DFT results

formula & system & method & remark & result \\
\hline
thermal ALD of TaSi$_{2}$ on Si-terminated TaSi$_{2}$(10$\bar{1}$2) using TaBr$_{5}$ and then Si$_{2}$H$_{6}$ & doses: 10 Pa for 2 s then 100 Pa for 10 s, with 5 s purges & a mean-field microkinetic model on rev-vdW-DF2 (worse than guessing on published processes) & this model missed its lab check; some by-products' volatility is assumed; saturation is unsure, as dense layers rebuild the surface; rests on which adsorbates are assumed to crowd each other; a dose's limit may be the assumed depth at some temperatures & low-temperature edge of the ALD window for temperatures scanned from 50 to 400 °C 225 °C; maximum ALD window temperature in a 50–400 °C scan 400 °C \\
ABC-type thermal ALD of Rh on Rh(111) (A = Rh(EtCp)(cod), B = O$_{2}$, C = H$_{2}$) & doses: 10 Pa for 2 s then 100 Pa for 10 s then 100 Pa for 10 s, with 5 s purges, cod: 1,5-cyclooctadiene & a mean-field microkinetic model on r2SCAN+rVV10//rev-vdW-DF2 (worse than guessing on published processes) & this model missed its lab check; the model has no sink for the precursor's carbon, so any that stays limits growth; the slab's lower magnetic state isn't used & low-temperature edge of the ALD window for temperatures scanned from 50 to 400 °C 175 °C \\
thermal CoSi$_{2}$ ALD on Si-terminated CoSi$_{2}$(111) with the amidinate precursor Co(Me-amd)2 pulsed before the co-reactant Si$_{3}$H$_{8}$ & doses: 10 Pa for 2 s then 100 Pa for 10 s, with 5 s purges, Me-amd: N,N'-dimethylacetamidinate & a mean-field microkinetic model on optB88-vdW//rev-vdW-DF2 (worse than guessing on published processes) & this model missed its lab check; growth from the precursor alone may be false; the precursor already loosens a ligand as it lands; the model has no sink for the precursor's carbon, so any that stays limits growth; a dose's limit may be the assumed depth at some temperatures & low-temperature edge of the ALD window for temperatures scanned from 50 to 400 °C 300 °C \\
AB-type Ru-on-Ru(0001) thermal ALD (A = Ru(acac)3, B = O$_{2}$) & doses: 10 Pa for 2 s then 100 Pa for 10 s, with 5 s purges, acac: acetylacetonate & a mean-field microkinetic model on rev-vdW-DF2 (worse than guessing on published processes) & this model missed its lab check; the model has no sink for the precursor's carbon, so any that stays limits growth; rests on which adsorbates are assumed to crowd each other; the precursor may go on decomposing, so the real window may end far lower; the film may be impure & low-temperature edge of the ALD window for temperatures scanned from 50 to 400 °C 175 °C \\
NiSi-on-NiSi(111) thermal ALD (Ni/Si-terminated starting surface, NiCl$_{2}$ pulse then SiH$_{4}$ pulse) & doses: 10 Pa for 2 s then 100 Pa for 10 s, with 5 s purges & a mean-field microkinetic model on r2SCAN+rVV10//rev-vdW-DF2 (worse than guessing on published processes) & this model missed its lab check; growth from the precursor alone may be false; some by-products' volatility is assumed; a dose's limit may be the assumed depth at some temperatures & low-temperature edge of the ALD window for temperatures scanned from 50 to 400 °C 275 °C; maximum ALD window temperature in a 50–400 °C scan 275 °C \\
thermal IrSi ALD on IrSi(011) (Si termination, b < a < c) with IrF$_{6}$ precursor followed by Si$_{2}$H$_{6}$ co-reactant & doses: 10 Pa for 2 s then 100 Pa for 10 s, with 5 s purges & a mean-field microkinetic model on RPBE//rev-vdW-DF2 (worse than guessing on published processes) & this model missed its lab check; saturation is unsure, as dense layers rebuild the surface; a dose's limit may be the assumed depth at some temperatures & low-temperature edge of the ALD window for temperatures scanned from 50 to 400 °C 225 °C; maximum ALD window temperature in a 50–400 °C scan 250 °C \\
Ni(tmeda)Cl$_{2}$/Si$_{3}$H$_{8}$ thermal ALD of NiSi$_{2}$ on Si-terminated NiSi$_{2}$(111) & doses: 10 Pa for 2 s then 100 Pa for 10 s, with 5 s purges, tmeda: tetramethylethylenediamine & a mean-field microkinetic model on optB88-vdW//rev-vdW-DF2 (worse than guessing on published processes) & this model missed its lab check; growth from the precursor alone may be false; the model has no sink for the precursor's carbon, so any that stays limits growth; some by-products' volatility is assumed; saturation is unsure, as dense layers rebuild the surface; a dose's limit may be the assumed depth at some temperatures & low-temperature edge of the ALD window for temperatures scanned from 50 to 400 °C 175 °C \\
thermal ALD of RuSi on Ru/Si-terminated CsCl-type RuSi(110) from RuF5, then SiH3Cl & doses: 10 Pa for 2 s then 100 Pa for 10 s, with 5 s purges & a mean-field microkinetic model on r2SCAN+rVV10//rev-vdW-DF2 (worse than guessing on published processes) & this model missed its lab check; some by-products' volatility is assumed; saturation is unsure, as dense layers rebuild the surface; a dose's limit may be the assumed depth at some temperatures & low-temperature edge of the ALD window for temperatures scanned from 50 to 400 °C 400 °C; maximum ALD window temperature in a 50–400 °C scan 400 °C \\
thermal atomic layer deposition of Ir on the (111) face of iridium by successive exposures to dicarbonyl(cyclopentadienyl)iridium(I), O$_{3}$ and H$_{2}$ & doses: 10 Pa for 2 s then 100 Pa for 10 s then 100 Pa for 10 s, with 5 s purges & a mean-field microkinetic model on r2SCAN+rVV10//rev-vdW-DF2 (worse than guessing on published processes) & this model missed its lab check; the precursor already loosens a ligand as it lands; the model has no sink for the precursor's carbon, so any that stays limits growth & low-temperature edge of the ALD window for temperatures scanned from 50 to 400 °C 50 °C \\
thermal ALD of RhSi on Si-terminated MnP-type RhSi(011) (axes b < a < c) from Rh(CH2CHCH2)(CO)2, then SiH4, then H2 & doses: 10 Pa for 2 s then 100 Pa for 10 s then 100 Pa for 10 s, with 5 s purges & a mean-field microkinetic model on optB88-vdW//rev-vdW-DF2 (worse than guessing on published processes) & this model missed its lab check; growth from the precursor alone may be false; the model has no sink for the precursor's carbon, so any that stays limits growth; a dose's limit may be the assumed depth at some temperatures & low-temperature edge of the ALD window for temperatures scanned from 50 to 400 °C 200 °C \\
thermal ALD of molybdenum films on Mo(321) by sequential exposures to Mo(N(CH$_{3}$)$_{2}$)4 and O$_{3}$ & doses: 10 Pa for 2 s then 100 Pa for 10 s, with 5 s purges & a mean-field microkinetic model on r2SCAN+rVV10//rev-vdW-DF2 (worse than guessing on published processes) & this model missed its lab check; every site acts as a step edge in the model; the model has no sink for the precursor's carbon, so any that stays limits growth; saturation is unsure, as dense layers rebuild the surface & low-temperature edge of the ALD window for temperatures scanned from 50 to 400 °C 400 °C \\
thermal AB-cycle ALD of WSi$_{2}$ (A = WCl$_{6}$, B = SiH$_{2}$Cl$_{2}$) on Si-terminated tetragonal WSi$_{2}$(112) & doses: 10 Pa for 2 s then 100 Pa for 10 s, with 5 s purges & a mean-field microkinetic model on rev-vdW-DF2 (worse than guessing on published processes) & this model missed its lab check; some by-products' volatility is assumed; whether it grows is reversed if a metal atom can join or leave the film with one halogen; saturation is unsure, as dense layers rebuild the surface; rests on which adsorbates are assumed to crowd each other; the precursor may go on decomposing, so the real window may end far lower; the film may be impure; by-products leave only because the model's crowding weakens their binding; a dose's limit may be the assumed depth at some temperatures & low-temperature edge of the ALD window for temperatures scanned from 50 to 400 °C 375 °C; maximum ALD window temperature in a 50–400 °C scan 400 °C \\